Calculated properties

Q: What does rev-vdW-DF2 give for an ordered monolayer of the phosphonic acid C7H9O3P (R-PO(OH)2 → RPO3H* + ½ H2, R = benzyl) on bare Ru(0001) (3.17 molecules per nm², 1 per cell) (remark: this kind of calculation missed its lab check; such tilts were far too large)?
A: The inclination of the molecular tails to the surface normal is 70 deg.

Q: What does HSE06 on r2SCAN+rVV10 geometries give for a bilayer of BiTeBr (Te-Bi-Br from the bottom) in AbC AbC stacking (sites labeled bottom to top, uppercase for anions and lowercase for cations) (remark: not checked against measurements)?
A: The highest valence-band energy minus the top-side vacuum energy, at 0.24 of the way from the Γ point to the K point is -7.005 eV, the layer 1 character of the valence-band maximum (bottom layer = 1) is 4 %, the layer 2 character of the valence-band maximum (bottom layer = 1) is 96 %, the CBM energy at the Γ point referenced to the top-surface vacuum level is -5.574 eV, the CBM weight on layer 1 from the bottom is 94 % and the CBM weight on layer 2 from the bottom is 6 %.

Task: estimate the DFT-r2SCAN result for tellurium-vacancy-assisted migration of tellurium-site phosphorus in zinc-blende cadmium telluride in F-43m, No. 216 (path: the lowest for long-range travel, charge +1) (remark: not checked against measurements).
Answer: activation barrier for hopping 1.77 eV, migration volume ΔVm = ∂Em/∂P -27.5 Å^3, rate of change of the diffusion barrier with equibiaxial tensile strain in the (001) plane, lowest value over orientations -34 meV/%, maximum ∂Em/∂ε_biax over orientations, (001) plane, tensile strain positive 180 meV/%, minimum strain derivative of the migration barrier over orientations, uniaxial stress along [110] (tensile strain positive) -20 meV/% and (∂Em/∂ε)_max over orientations, uniaxial stress along [110], tension positive 96 meV/%

Q: What does PBEsol ΔSCF on r2SCAN+rVV10 geometries give for a Ti atom (in I3Ti; bonded to 3 I, and to 2 O of the surface) of the adsorbed product of the step O-H* + TiI4 → O-TiI3* + HI on hydroxylated anatase TiO2(001) at a terminal OH coverage of 4.7 nm⁻² (adsorbed at a surface density of 0.78 × 10¹⁴ per cm²) (remark: its lab check passed, but had no case like this; the real surface's full reconstruction is left out; the product may have lower forms; less sure for a transition metal in a compound)?
A: The XPS chemical shift of Ti 2p3/2 from the substrate component is -1.04 eV.

Task: estimate the harmonic transition-state theory on RPBE//rev-vdW-DF2 result for CCCH2CH2CHO* → CCCH2CH2CO* + H* on Ir(100).
Answer: log10 k_fwd (s⁻¹) at 200 °C 13.0, log10 k_fwd (s⁻¹) at 300 °C 13.1, log10 k_fwd (s⁻¹) at 400 °C 13.1 and common logarithm of the rate constant of the back reaction in s⁻¹ per site, at 300 °C and unit coverages 5.8

Task: estimate the PBE0-D3(BJ) on r2SCAN+rVV10 geometries result for one Ar atom in Y2O3 in the amorphous state (single-cell bottleneck, center-to-nearest-atom distance 1.89 Å in the pristine glass, closest approach 2.43 Å between Ar and O) (remark: not checked against measurements; a learned potential made the glass; bonds of the glass change; the gas only turns or shifts at the saddle; the barrier is only a lower bound for its path; a lower path may be missing).
Answer: percolation barrier for permeation through the glass, measured from the free gas 3.82 eV and diffusion barrier (highest point on the lowest-barrier path through the glass, relative to the lowest-energy site) 2.86 eV

Q: What does r2SCAN+rVV10 give for adsorbed SiH3(NiPr2) on clean In0.5Ga0.5As(110) (molecular adsorption, coverage 0.69 nm⁻²) (remark: this method missed its lab check; the alloy is an ordered stand-in)?
A: The E_slab+ads − E_slab − E_ads,free is -0.83 eV.

Q: What does rev-vdW-DF2 on r2SCAN+rVV10 geometries give for the reaction Si-O + CH3OH → Si-OCH3 + H-O of one molecule with one Si-O bond in HfSiO4 in the amorphous state (scission of one typical 1.66 Å bond, first shell of attacked Si: 4 O, of departing O: 1 Si + 2 Hf, O-centered angles involving this bond 100° and 101°) (remark: barely checked against measurements; a learned potential made the glass; probably about 0.2 eV too low, to judge by coupled cluster on molecules; the search is unsure in glasses with a metal; the highest of 2 saddles; a higher saddle may lie on the way)?
A: The ETS (vs. free gas + empty glass) is 1.79 eV.

Task: estimate the rev-vdW-DF2 result for cyclo[CH2CH2CH2CH2CH2] adsorbed on Si/Ti-terminated Ti5Si3(0001) (remark: the program warned about an electronic state).
Answer: shortest H–Ti bond length between adsorbate and surface 2.11 Å, maximum C-C bond length within the adsorbate 1.55 Å and d(C–H) in the adsorbate 1.16 Å

Task: estimate the r2SCAN+rVV10 result for the reaction Si-O + H2 → Si-H + H-O of one molecule with one Si-O bond in low-density amorphous SiO2 (scission of one 1.64 Å bond chosen for its low-energy product, with 4 O around the attacked silicon and 2 Si subtending 134° at the leaving oxygen) (remark: this method missed its lab check on reaction energies; the glass is a bond-switching model).
Answer: energy of reaction from the separated gas molecule and glass, negative when energetically favored 0.42 eV

Task: estimate the r2SCAN+rVV10//rev-vdW-DF2 result for the dissociation of adsorbed Al(N(CH3)2)2Cl into adsorbed Al(N(CH3)2)Cl and N(CH3)2 on Al/Ru-terminated RuAl(110) (remark: this method puts whole depositions too far uphill; the slab's lower magnetic state isn't used).
Answer: ΔEr (each adsorbed species calculated separately) 0.46 eV

Task: estimate the DFT-PBEsol result for Rh Σ5 (001) twist GB (fcc) with Re (1 solute atom per 0.72 nm²) (remark: only its sign in r2SCAN was checked against measurements).
Answer: ΔW_sep per solute atom (Rice-Wang), solute at the most stable site of either fracture surface, negative for embrittlement -0.15 eV

Task: estimate the PBEsol with a finer k-mesh on r2SCAN+rVV10 geometries result for a shorted capacitor of tetragonal (P4mm) PbZr0.5Ti0.5O3 (001) between Pd(001) electrodes (16 cation planes thick, ending in (Zr,Ti)O2 below and PbO above, ordered alloy, fcc Pd strained to fit the film, single domain, polarized away from the top interface) (remark: the same calculation in HSE06 missed its lab check; an interface reacted).
Answer: electron Schottky barrier height with polarization pointing away from the interface 1.54 eV, electron Schottky barrier height with polarization pointing toward the interface 0.37 eV, p-type Schottky barrier with polarisation pointing away from the interface 0.86 eV and Schottky barrier for holes ΦBp (P toward the contact) 2.03 eV

Task: estimate the HISS result for the V_O decorated with 2 F near the interface between Al2O3 and the (0001) face of 4H-SiC (0.8 Å into a-Al2O3 from interface 1, Al2O3/4H-SiC(0001) (Si face)) (remark: one site in one model; includes a wider rearrangement of the stack; not checked against measurements).
Answer: passivation reaction energy Er w.r.t. F2 molecules, with the Fermi energy at the centre of the 4H-SiC band gap (negative values exothermic) -9.93 eV and passivation reaction energy (negative if exothermic) from 2 HF, releasing H2 (Fermi level at mid-gap of 4H-SiC) -3.85 eV

Task: estimate the r2SCAN on HSE06 geometries result for a complex of a scandium substitutional on silicon and a carbon vacancy in 4H-silicon carbide (4H polytype, charge -2, spin 1/2, on the hexagonal site of C and the quasi-cubic site of Si, about Cs symmetry, nucleus: Sc with 4 C at 2.18 to 2.95 Å, part of the defect and with the most spin) (remark: not checked against measurements).
Answer: nuclear quadrupole coupling constant of ⁴⁵Sc -0.59 MHz

Task: estimate the RPBE result for Mg diffusion along the Ir(111)/Ti-terminated TiN(111) coincidence interface (16:13 coincidence cell, rotation angle 13.9°, TiN strained by 0.8% and 0.8%) (remark: the same calculation in r2SCAN missed its lab check; an idealized interface; metastable, as the host can rebuild around the defect).
Answer: Em of the Mg–vacancy complex on Ir sites, ∥ [-101] 2.34 eV and Em of the Mg–vacancy complex on Ir sites, ∥ [1-21] 2.34 eV

Q: What does a collision-limit estimate on CCSD(T)//PBE0-D3(BJ) give for the gas-phase reaction ScCl2(OMe) → ScCl2 + OMe (remark: not checked against measurements)?
A: The maximum possible log10 k∞ at 200 °C, k∞ in s⁻¹ is -37.4, the maximum possible log10 k∞ at 300 °C, k∞ in s⁻¹ is -27.7 and the maximum possible log10 k∞ at 400 °C, k∞ in s⁻¹ is -20.9.

Task: estimate the DFT (LDA) result for a parallel bilayer of GaSe-type GaTe in AbbA BccB stacking (sites labeled bottom to top, uppercase for anions and lowercase for cations) (remark: not checked against measurements).
Answer: VBM energy with the top-side vacuum level set to zero -5.036 eV and vacuum-aligned CBM (top-side vacuum reference) -4.203 eV

Task: estimate the DFT-HSE06 result for a complex of a strontium substitutional on hafnium and a strontium substitutional on hafnium in HfZrO4 (HZO) in Pc, No. 7 (polar orthorhombic phase, Hf and Zr in alternate (001) planes, charge -1, spin 1/2, about C1 symmetry, nucleus: Hf with 7 O at 2.04 to 2.28 Å, 3.11 Å from the atom with the most spin) (remark: this charge is never the stable one).
Answer: ∫(ρ↑ − ρ↓) dV over the atom's Voronoi cell -0.004 electrons and integrated d spin density inside the atomic PAW sphere -0.003 electrons

Task: estimate the B3LYP-D4/C-PCM result for the first intermediate in the aqueous cleavage of the Zr-O bond of ZrF3-OSi(OH)3 (a cluster model of a silicate of Zr) by HF2⁻ (3 further explicit waters, etchant at 1 mol/L, a path on which the metal first binds the new group; at this point: with the bond whole and a new group other than water on the metal).
Answer: r(Zr–O_leaving) 2.031 Å

Q: What does rev-vdW-DF2 give for an ordered monolayer of the sulfonic acid C18H38O3S (R-SO3H → RSO3* + ½ H2, R = octadecyl) on clean platinum (111) surface (areal density 4.28 nm⁻², 2-molecule supercell) (remark: includes a rearrangement of the surface)?
A: The number of gauche defects in the tails is 0 per cell, the mean count of surface attachment bonds is 2.5 per molecule and the average O(molecule)–Pt(surface) bond distance is 2.23 Å.

Task: estimate the r2SCAN+rVV10 result for the reaction F* + SiF3* → SiF4 (ligand's removal by a reducing agent's fragment; following SiF4 → SiF3* + F*; the grafted Si is bonded to one Al of the surface) on pristine Al(111) surface (in-plane supercell area 1.10 nm²) (remark: other bonds change too; the reference surface isn't in its lowest form).
Answer: ZPE contribution to the reaction energy, taken to the separated products 0.04 eV

Task: estimate the rev-vdW-DF2 with spin-orbit coupling result for a 6-layer stack of BN in Ab Bc Ab Ca Ab Bc stacking (sites labeled bottom to top, uppercase for anions and lowercase for cations) (remark: not checked against measurements).
Answer: valence-band maximum (VBM) at K vs. vacuum above the slab -5.814 eV, layer 1 character of the valence-band maximum (bottom layer = 1) 0.00 %, layer 2 character of the valence-band maximum (bottom layer = 1) 0.00 %, layer 3 character of the valence-band maximum (bottom layer = 1) 0.00 %, layer 4 character of the valence-band maximum (bottom layer = 1) 100 % and layer 5 character of the valence-band maximum (bottom layer = 1) 0.00 %

Q: What does PBE0-D3(BJ) on r2SCAN+rVV10 geometries give for the reaction Al-N + NH3 → Al-NH2 + H-N of one molecule with one Al-N bond in Al3O3N in the amorphous state (at one 1.88 Å bond picked for a low transition state and for a low product, with the attacked Al bonded to 4 O and 1 N, and the leaving N to 4 Al at angles of 89°, 109° and 110° to the bond) (remark: a learned potential made the glass; the attacked bond doesn't fully break)?
A: The calculated gamma-point energy gap of the simulation cell at the TS geometry is 5.63 eV and the calculated Γ-point band gap of the product supercell is 5.55 eV.

Task: estimate the PBEsol on HSE06 geometries result for a complex of a vacancy and a vacancy in diamond (carbon) (charge -1, spin 1/2, about Cs symmetry, nucleus: C with 3 C at 1.50 to 1.51 Å, 3.05 Å from the atom with the most spin) (remark: may be spin-contaminated).
Answer: isotropic HFCC for ¹³C 110 MHz, ¹³C anisotropic hyperfine parameter b (A∥ = a + 2b) 24.5 MHz and ∫(ρ↑ − ρ↓) dV over the atom's Voronoi cell 0.238 electrons

Q: What does DFT-r2SCAN give for an In atom (with a share of the trapped electrons; neighbours O at 2.07, 2.13 and 2.13 Å; H at 2.34 Å; nearest metal In at 2.97 Å; 1.66 Å from the defect) at an O vacancy with one H 3.6 Å away (charge -1; as H on metal; the missing O was bonded to 3 In and 1 Zn; the metals nearest to the vacant site are In at 1.7 Å, In at 2.0 Å, In at 2.3 Å, In at 3.5 Å and In at 3.9 Å) in amorphous In-Ga-Zn oxide (In:Ga:Zn = 10:1:1) (remark: not checked against measurements; a learned potential made the glass; it may ionize in a larger cell; metals trap two of the electrons, and in HSE06 such forms are almost never as stable as charge +1; without the cell's charged background, about 0.2 eV higher per unit of positive charge; with the core hole its sign may differ)?
A: The initial-state ΔBE(In 1s) vs. the In mean in the defect-free film is 0.54 eV and the In 1s binding energy shift in the initial-state approximation, relative to the same atom without the defect is 0.49 eV.

Task: estimate the LAK on r2SCAN geometries result for a Ga atom (bonded to 4 O; to 5 O without the defect; 2.28 Å from the defect) at an O vacancy holding one H (charge +1; as H on metal; the missing O was bonded to 1 In and 2 Ga; nearest metals Ga at 1.7 Å, In at 2.1 Å, Ga at 2.3 Å, Ga at 3.2 Å and Ga at 3.4 Å) in amorphous indium-gallium oxide (1:5 In:Ga) (remark: such values missed their lab check; a learned potential made the glass).
Answer: ⁷¹Ga QCC (C_Q) 22.5 MHz

Q: What does BEEF-vdW on rescaled rev-vdW-DF2 geometries give for subsurface interstitial O under the Al-terminated NiAl(100) surface (1.5 O atoms/nm², most stable site up to 2.15 Å deep) (remark: the same calculation in rev-vdW-DF2 missed its lab check on pure metals)?
A: The E_rel with respect to O_ads is 2.85 eV.

Q: What does transition-state theory with Eckart tunneling on PBE0-D3(BJ)//ωB97X-D3(BJ) give for the gas-phase proton-transfer reaction SiHI2NH2 + NH3 → SiI2(NH2)2 + H2 (remark: the same calculation in ωB97M-V missed its lab check on rates)?
A: The log10 of the high-pressure-limit rate constant (cm³ molecule⁻¹ s⁻¹) at 100 °C is -29.6, the log10 of the high-pressure-limit rate constant (cm³ molecule⁻¹ s⁻¹) at 200 °C is -26.5, the log10 of the high-pressure-limit rate constant (cm³ molecule⁻¹ s⁻¹) at 300 °C is -24.4 and the log10 of the high-pressure-limit rate constant (cm³ molecule⁻¹ s⁻¹) at 400 °C is -22.9.

Task: estimate the DFT-r2SCAN result for InAs (F-43m) with Al on 3.12% of the In sites (5.6×10²⁰ cm⁻³) (periodic array of neutral dopants, at the undoped r2SCAN+rVV10 lattice, site symmetry -43m) (remark: not checked against measurements).
Answer: average bond length around Al 2.486 Å, Al off-centering distance 0.00 Å and mean undoped-host bond length at the substitution site 2.634 Å

Q: What does r2SCAN + harmonic transition-state theory give for interstitial nitrogen (N_i) diffusion in IrO2 (iridium dioxide) in P42/mnm, No. 136 (N replacing O at rest, the O atom kicked out, gas reference N2 at 1 bar, dilute, no compounds formed) (remark: not checked against measurements)?
A: The log10 permeability in atoms/(m·s) at 100 °C is -68.7, the log10 permeability in atoms/(m·s) at 400 °C is -29.9 and the log10 permeability in atoms/(m·s) at 800 °C is -11.8.

Task: estimate the HSE06 on r2SCAN geometries result for a Ga atom (bonded to 4 O; 3.47 Å from the defect) at an O vacancy holding one H (charge +1; as H on metal; the missing O was bonded to 3 Ga; nearest metals Ga at 1.6 Å, Ga at 2.2 Å, Ga at 2.7 Å, Zn at 3.2 Å and Ga at 3.5 Å) in amorphous Ga-Zn oxide (Ga:Zn = 2:1) (remark: such values missed their lab check; a learned potential made the glass).
Answer: ⁷¹Ga QCC (C_Q) 30.7 MHz